Calculated properties

We ran r2SCAN on the (100) surface of TlCuF3 in I4/mcm (8.9 Å film) and found that its N(E) within ~0.2 eV of EF is 0.255 states/eV per atom. When Mg(Pt) in Cu3Au-type VPt3 (4.17% Mg) is calculated with HSE06, the N(E) within ~0.4 eV of EF is 0.395 states/eV per atom, the DOS spin polarization near EF is 28.68 % and the highest spin moment of any atom is 1.878 μ_B. When Pb(Tl) in Na2AgTlF6 in R3, rhombohedral (1 in 4) is calculated with r2SCAN, the net spin magnetisation per cell is 1 μ_B and the highest spin moment of any atom is 0.206 μ_B. When NiPO4 in I4_1md, tetragonal is calculated with PBEsol, the enthalpy of formation is -1.5 eV per atom. We ran PBEsol on InGa2BNP3 in P1, triclinic (remark: doubtful) and found that its orientationally averaged electronic relative permittivity εr,∞ is 12.72 and its isotropically averaged refractive index n(λ → ∞) is 3.567. When TiW3N4 in Imm2, orthorhombic is calculated with PBEsol, the N(E) within ~0.4 eV of EF is 0.382 states/eV per atom. We ran HSE06 on the Pb2CdS3 (001) surface in Immm, orthorhombic (12.1 Å film) and found that its calculated minimum direct band gap is 2.005 eV. We ran r2SCAN on Mg(In) (site 2 of 4) in In4GaAlSb6 in Pmm2, orthorhombic (1 in 8) and found that its unit-cell edge length a is 5.471 angstrom, its b lattice parameter is 5.881 angstrom, its length of lattice vector c is 9.664 angstrom, its avg. dopant–NN distance (8 neighbors) is 3.091 angstrom and its lattice volume change on a per-atom basis is -1.078 %. We ran r2SCAN on Co(Ge) in Cu3Au-type Mn3Ge (1 in 8) and found that its N(E) within ~0.4 eV of EF is 0.768 states/eV per atom, its DOS spin polarization near EF is -42.72 %, its net spin magnetisation per cell is 79.49 μ_B and its highest spin moment of any atom is 3.323 μ_B. We ran PBEsol on Al(Mo)^0 (site 1 of 2) in Mo5RuAl2 in P-4m2, tetragonal (32-atom cell, from the pure elements) and found that its formation energy E_f is -0.2 eV. We ran r2SCAN+D3(BJ) on Cl substituting for S (site 2 of 10) in Hf2Zr2VS10 in P3m1 (1 in 30) and found that its substitution energy is -0.4 eV. When the LaRhNiSnAs (100) surface in P4/nmm, tetragonal (8.6 Å film) is calculated with r2SCAN, the N(E) within ~0.2 eV of EF is 0.727 states/eV per atom.